{"compound": "rhombohedral BaCdO2", "space_group": "R-3m", "method": "mTASK", "reciprocal of the direction-averaged inverse hole effective mass [m0]": 0.901}
{"compound": "tetragonal MgCdGe2P4", "space_group": "I-4", "method": "DFT-PBEsol", "reciprocal of the direction-averaged inverse hole effective mass [m0]": 0.244, "VRH shear modulus G [GPa]": 33.48, "E_VRH [GPa]": 86.81, "second-order elastic constant C11 [GPa]": 106.3, "second-order elastic constant C12 [GPa]": 54.46}